Computed values

crystal & space group & system & theory & remark & result \\
\hline
neutral K atom interacting with a neutral Nb atom in vacuum & - & lowest state found, V(r)/(Z_1Z_2e²/4πε_0r) & scalar-relativistic r2SCAN & not checked against measurements & screening function at r = 2 Å 0.000420; screening function at r = 2.2 Å 0.000149; screening function at r = 2.4 Å -3.92e-06; screening function at r = 2.6 Å -9.49e-05 \\
gaseous InHBr⁻ & - & singlet, anion of: bromohydridoindium & ωB97X-D3(BJ) & - & In–H interatomic distance 1.878 Å; In–Br interatomic distance 2.716 Å; bromine–indium–hydrogen angle 93 degrees \\
amorphous Ga-Zn mixed oxide with a molar Ga-to-Zn ratio of 1:5 & - & O atom (neighbours Zn at 1.83 Å (which has 3 O), Zn at 1.89 Å (5 O), Zn at 1.94 Å (4 O); 3.22 Å from the defect) at an O vacancy (charge +2; the missing O was bonded to 4 Zn; nearest metals Zn at 2.3 Å, Zn at 2.7 Å, Zn at 2.8 Å, Zn at 3.4 Å and Zn at 3.7 Å) & r2SCAN ΔSCF & not checked against measurements; a learned potential made the glass; without the cell's charged background, about 0.2 eV higher per unit of positive charge & ΔBE(O 1s) relative to the O mean in the defect-free film -0.85 eV \\
polar orthorhombic (Pca21) ZrO2 with Al on 6.25% of the cation sites and Ta on 6.25% of the cation sites & - & (001) film, in-plane biaxial strain -2%, a single quasi-random Zr28Al2Ta2O64 configuration & r2SCAN & not checked against measurements & one third of the trace of the static dielectric tensor at fixed strain 25.0; static relative permittivity εr along the film normal at constant strain 28.8; average high-frequency dielectric constant ε∞ 5.00; clamped static relative permittivity along a (long axis) 20.7; ε22^S (static) 25.5; static dielectric tensor component ε33 at fixed strain, with 3 along the polar axis c 28.8 \\
Si(100)-(2×1) surface with one OH and one H per dimer (all OH on one side of the dimer row) after substitution of Cl for OH at 0.8 sites/nm² & - & recoil ejection of Cl from the surface, momentum imparted along the outward normal to Cl lying 0.14 Å below the uppermost atom and held to the surface by 1 Cl-Si bond, 1.18 nm² surface cell at 0 K & r2SCAN molecular dynamics & this method missed its lab check on differences between elements' cohesive energies & recoil energy threshold 4.81 eV; ratio of the threshold recoil energy Tth to the fixed-atom removal energy E_rem 1.16 \\
neutral Ca atom interacting with a neutral Tc atom in vacuum & - & most stable electronic state found, E = 0 for the dissociated atoms & scalar-relativistic ωB97M-V & not checked against measurements & interaction energy at a separation of 2 Å 0.525 eV; interaction energy at a separation of 2.2 Å -0.100 eV \\
V3GeC & Cmcm & r2SCAN structure, axes a < c < b & HSE06 + Boltzmann transport with a constant mean free path & not checked against measurements & transverse orbital magnetoresistance Δρ/ρ at Bλ = 100 T nm (averaged over three axes) 2.4 %; transverse orbital magnetoresistance Δρ/ρ at Bλ = 1000 T nm (averaged over three axes) 50 %; longitudinal Lorentz-force magnetoresistance Δρ/ρ0 (three-axis mean, B × mean free path = 100 T nm) 0.83 %; longitudinal Lorentz-force magnetoresistance Δρ/ρ0 (three-axis mean, B × mean free path = 1000 T nm) 17 % \\
freestanding HfO2 membrane with (010) faces and 6 cation layers, derived from the polar oIII polymorph (Pca2_1) & - & polar c axis, 2 NH substituting for O per face in a 26 Å² surface cell & LDA on r2SCAN+rVV10 geometries & not checked against measurements; sensitive to the arrangement of H & magnitude of the vacuum-level step across the film 0.01 eV \\